Within GW (G0W0 from r²SCAN), the (001) facet of rocksalt potassium bromide (Fm-3m, #225) (film thickness 9.8 Å) (remark: doubtful) is found to have an absorptance of the freestanding film at 589 nm of 0.000 % and an absorptance of the freestanding film at 193 nm of 0.000 %.

A slab cut parallel to the (110) plane of gallium mononitride (thickness ≈ 8 Å, Al substituted for the outermost Ga) was studied in r2SCAN, where its absorptance of the freestanding film at 589 nm equals 2.564 % and its absorptance of the freestanding film at 193 nm equals 17.20 %.

Within HSE06, the (100) surface of CsH2I (Pmmn) (10.8 Å film) is found to have an absorptance of the freestanding film at 589 nm of 0.000 % and an absorptance of the freestanding film at 193 nm of 13.17 %.

A slab cut parallel to the (100) plane of Rb2AuCuTe2 (ca. 8 Å thick, in the ordered crystal's own setting, outermost Rb sites occupied by Cs) was studied in HSE06 (remark: doubtful), where its absorptance of the freestanding film at 589 nm equals 1.322 %.

The (100) facet of mercury(II) sulfide (Pmn21, #31) (film thickness 9.6 Å) was studied in HSEsol, where its absorptance of the freestanding film at 589 nm equals 2.812 % and its absorptance of the freestanding film at 193 nm equals 15.40 %.

The (010) facet of Zn2HfO4 (Pbam, #55) (film thickness 14.4 Å) was studied in r2SCAN, where its absorptance of the freestanding film at 589 nm equals 0.000 % and its absorptance of the freestanding film at 193 nm equals 22.95 %.

A two-dimensional (2D) nanosheet of WMoSTe3 (P21/m, #11) (2 monolayers) was studied in HSEsol, where its absorptance of the freestanding film at 589 nm equals 15.79 % and its absorptance of the freestanding film at 193 nm equals 23.80 %.

Within rVV10, a two-dimensional (2D) nanosheet of HgPH3 (P21/m, #11) (1-layer-thick film) is found to have an absorptance of the freestanding film at 589 nm of 0.000 % and an absorptance of the freestanding film at 193 nm of 4.955 %.

The (11-20) facet of ScAgSn (P-6m2, #187) (film thickness 9.3 Å) was studied in r2SCAN, where its absorptance of the freestanding film at 589 nm equals 17.19 % and its absorptance of the freestanding film at 193 nm equals 10.43 %.

Within HSEsol, a two-dimensional (2D) nanosheet of HfSSe (P21/m, #11) (1-layer-thick film) is found to have an absorptance of the freestanding film at 589 nm of 0.534 % and an absorptance of the freestanding film at 193 nm of 14.81 %.